r2SCAN run on iron nickel arsenide FeNiAs2 (P21/m) finished: computed band gap Eg = 0.00 eV
HSE06 run on strontium copper fluoride SrCuF4 (Cmc21) finished: computed band gap Eg = 4.66 eV
HSE06 run on CuCo2InTe4 (I-42m) finished: computed band gap Eg = 2.00 eV
r2SCAN+rVV10 run on mercury manganese bromide HgMnBr4 (R-3m) finished: computed band gap Eg = 2.09 eV
HSE06 run on HgPt2Se3 (P-3m1) finished: computed band gap Eg = 0.00 eV
HSE06 run on barium magnesium fluoride BaMg2F6 (Fm-3m) finished: computed band gap Eg = 9.65 eV
r2SCAN run on Cs2LiP (Cmcm) finished: computed band gap Eg = 1.48 eV
HSE06 run on Ti2ClF5 (Amm2) finished: computed band gap Eg = 2.42 eV
r2SCAN run on rubidium potassium oxide Rb2K4O3 (P-3m1) finished: computed band gap Eg = 2.06 eV
HSE06 run on SrB2P2O9 (C2) finished: computed band gap Eg = 7.46 eV
DD-r2SCANH with spin-orbit coupling run on rubidium tantalum sulfide Rb3TaS4 (Pnma) finished: computed band gap Eg = 5.01 eV
HSE06 run on lead thorium oxide PbThO4 (I41/a) finished: computed band gap Eg = 3.02 eV